Computed values

low-density amorphous InGaZnO4 (mass density 4.75 g/cm³) containing an O_i defect, mean value over the sites by HISS (remark: a learned potential made the glass; not checked against measurements; a lower hop is often missed) → lowest single-hop barrier (charge -2, the spare oxide ion moves on) 0.77 eV
V_O in a-In-Si-O (In:Si = 5:1), mean value over the sites by DFT-HSE06 (remark: a learned potential made the glass; not checked against measurements) → lowest single-hop vacancy migration barrier, charge +2 0.71 eV
interstitial O in amorphous In-Ga-Zn-O with an In:Ga:Zn atomic ratio of 1:2:1, mean value over the sites by HSE06 (relaxed in HSE06) (remark: a learned potential made the glass; not checked against measurements; it may sooner change its charge at some sites; a lower hop is often missed) → lowest single-hop barrier (charge -2, the spare oxide ion moves on) 0.91 eV
interstitial H in amorphous Ga-Sn-Zn oxide (Ga:Sn:Zn = 1:2:4), mean over sites by DFT-HSE06 (remark: a learned potential made the glass; not checked against measurements; a larger cell would probably lower r2SCAN's barrier at some sites) → minimum barrier for a single hop converting M–H to hydroxyl, q = -1 0.90 eV
interstitial H in amorphous In-W-Zn oxide (In:W:Zn = 3:1:2), mean over sites by HSE06 (relaxed in HSE06) (remark: a learned potential made the glass; not checked against measurements) → smallest single-jump barrier for the proton to move to another O, charge +1 0.74 eV, minimum barrier for a single hop converting M–H to hydroxyl, q = -1 0.98 eV
interstitial O in amorphous In-Ga-Zn-O with an In:Ga:Zn atomic ratio of 3:1:1, mean over 4 sites with 3 In around the defect's anion by DFT-HSE06 (remark: a learned potential made the glass; not checked against measurements; it may sooner change its charge at most sites; a lower hop is often missed) → lowest single-hop barrier (charge -2, the spare oxide ion moves on) 0.90 eV
interstitial H in amorphous In-Nb oxide (In:Nb = 5:1), mean over sites by HISS (remark: a learned potential made the glass; not checked against measurements) → smallest single-jump barrier for the proton to move to another O, charge +1 0.73 eV
Cl interstitial in amorphous In-Ga-O (In:Ga = 2:1), mean value over the sites by DFT-HSE06 (remark: a learned potential made the glass; not checked against measurements; a lower hop is often missed; one hop doesn't show how mobile it is; the sites that gave a value needn't be typical) → lowest barrier to a single site-to-site hop of Cl, q = -1 1.28 eV